DFT results

compound & system & theory & remark & result \\
\hline
a-SiO2 surface, OH coverage 4.1 nm⁻² & reaction O-H* + O-Zr(NMe2)3* → (O)2Zr(NMe2)2* + HNMe2 (later ligand exchange; following O-H* + Zr(NMe2)4 → O-Zr(NMe2)3* + HNMe2; the grafted Zr is bonded to one O of the surface), 1.45 nm² simulation cell & transition-state theory on HSE06-D3(BJ)//r2SCAN+rVV10 & r2SCAN+rVV10 missed its lab check on barriers; may be largely strain; one patch of a glass that a learned potential made & log10 of the rate constant of crossing the barrier in s⁻¹ (100 °C) 11.4; log10 of the rate constant of crossing the barrier in s⁻¹ (200 °C) 11.7; log10 of the rate constant of crossing the barrier in s⁻¹ (300 °C) 11.8; log10 of the rate constant of crossing the barrier in s⁻¹ (400 °C) 11.9 \\
silicon (100)-(2×1) with a single hydrogen on each dimer atom & etch step (*Si)2(*SiH)SiH + H2O(g) + H2O(g) → (*Si)(*SiH)SiH(OH) + *SiH + H2O(g) (H2O breaking the Si-Si back bond, with a second H2O as the proton's relay), in-plane supercell area: 1.18 nm2 & transition-state theory on HSE06-D3(BJ)//r2SCAN+rVV10 & r2SCAN+rVV10 missed its lab check on barriers & log10 of the rate constant of crossing the barrier in s⁻¹ (from the adsorbed state, 25 °C) -15.8; log10 of the rate constant of crossing the barrier in s⁻¹ (from the adsorbed state, 250 °C) -4.7; log10 of the rate constant of crossing the barrier in s⁻¹ (from the adsorbed state, 600 °C) 1.1 \\